optB88-vdW//rev-vdW-DF2 predicts that CH3CH2OH* dissociation to CH2CH2OH* and H* on the Rh(111) surface with 1.9 preadsorbed EtCp ligands per nm² (1.57 nm² cell) (remark: the same calculation in rev-vdW-DF2 missed its lab check on clean surfaces' barriers; any barrier to entering the layer is left out) has an E_TS relative to the gas-phase reactant of 0.18 eV.
RPBE//rev-vdW-DF2 predicts that the SiH(CH3)3* → SiH(CH3)2* + CH3* step on acac-precovered Ir(111) (3.1 acac nm⁻²) (1.61 nm² cell, acac: acetylacetonate) (remark: the layer has a lower arrangement that the search missed; the layer rearranges into a lower form than its reference; the search may have missed a lower arrangement of the layer; the barrier may be too low, as DFT didn't follow the whole path) has an E_TS relative to the gas-phase reactant of 3.82 eV.
optB88-vdW//rev-vdW-DF2 predicts that HCHO* dissociation to HCO* and H* on the Ru(0001) surface with 1.9 preadsorbed EtCp ligands per nm² (1.59 nm² cell) (remark: the same calculation in rev-vdW-DF2 missed its lab check on clean surfaces' barriers; any barrier to entering the layer is left out) has an E_TS relative to the gas-phase reactant of -1.22 eV.
optB88-vdW//rev-vdW-DF2 gives NH3* → NH2* + H* on Mo(321) precovered with 2.7 CH2CHCH2/nm² (1.11 nm² cell) (remark: the same calculation in rev-vdW-DF2 missed its lab check on clean surfaces' barriers; any barrier to entering the layer is left out) an E_TS relative to the gas-phase reactant of -0.18 eV.
r²SCAN+rVV10//rev-vdW-DF2 gives the reaction Al(N(CH3)2)3* → Al(N(CH3)2)2* + N(CH3)2* on Al-terminated RuAl(100) precovered with 2.5 (Cp) per nm² (1.61 nm² cell) (remark: the same calculation in rev-vdW-DF2 missed its lab check on clean surfaces' barriers; any barrier to entering the layer is left out) an E_TS relative to the gas-phase reactant of 0.01 eV.
r²SCAN+rVV10//rev-vdW-DF2 predicts that SiH3N(CH3)2* → SiH2N(CH3)2* + H* on Si-terminated C54-TiSi2(111) with preadsorbed CH3CH(CH3)O at 4.4 nm⁻² (1.36 nm² cell) (remark: the same calculation in rev-vdW-DF2 missed its lab check on clean surfaces' barriers; the layer has a lower arrangement that the search missed; the surface itself rearranges; counts from the reactant's rearranged layer; the top may be too high, as its layer is in a higher form than the reactant's; the search may have missed a lower arrangement of the layer) has an E_TS relative to the gas-phase reactant of 1.34 eV.
RPBE//rev-vdW-DF2 gives CH3CH2CH3(ads) → CH3CHCH3(ads) + H(ads) on Al-terminated NiAl(100) an E_TS relative to the gas-phase reactant of 1.35 eV.
RPBE//rev-vdW-DF2 predicts that the fragmentation of surface-bound Si3H8 into SiH3SiH2 and SiH3 adsorbates on Si-terminated NbSi2(10-12) after preadsorption of 5.2 × 10¹⁴ I atoms/cm² (1.53 nm² cell) (remark: DFT didn't follow the whole path) has an E_TS relative to the gas-phase reactant of 1.87 eV.
optB88-vdW//rev-vdW-DF2 gives the reaction MoH2Cp2* → MoHCp2* + H* on Si-terminated tetragonal MoSi2(112) precovered with 3.0 (Cp) per nm² (1.65 nm² cell) (remark: the same calculation in rev-vdW-DF2 missed its lab check on clean surfaces' barriers; the search may have missed a lower arrangement of the layer; any barrier to entering the layer is left out) an E_TS relative to the gas-phase reactant of -0.47 eV.
RPBE//rev-vdW-DF2 gives TaCl5* → TaCl4* + Cl* on Si-terminated TaSi2(10-12) with 7.9 Cl nm⁻² preadsorbed (1.53 nm² cell) (remark: the layer has a lower arrangement that the search missed; the saddle has no imaginary mode on a rigid slab; the surface itself rearranges; counts from the reactant's rearranged layer; the top may be too high, as its layer is in a higher form than the reactant's; may include a further rebuilding of the surface) an E_TS relative to the gas-phase reactant of 3.61 eV.
RPBE//rev-vdW-DF2 gives the reaction Co(Me-amd)2* → Co(Me-amd)* + Me-amd* on Si-terminated CoSi2(111) precovered with 8.1 Cl per nm² (1.49 nm² cell, Me-amd: N,N'-dimethylacetamidinate) (remark: the surface itself rearranges; the layer rearranges into a higher form than its reference, and a lower one may exist; only an estimate, as no saddle converged) an E_TS relative to the gas-phase reactant of 4.12 eV.
rev-vdW-DF2 gives the surface reaction SiH2Cl2_ad → SiHCl2_ad + H_ad on Si-terminated WSi2(112) (tetragonal phase) in the presence of 6.4 coadsorbed Br per nm² (1.24 nm² cell) (remark: this method missed its lab check on clean surfaces' barriers; the layer has a lower arrangement that the search missed; the barrier may be too high, as the path starts above the reactants' lowest state; the surface itself rearranges; the layer rearranges into a higher form than its reference, and a lower one may exist) an E_TS relative to the gas-phase reactant of 1.34 eV.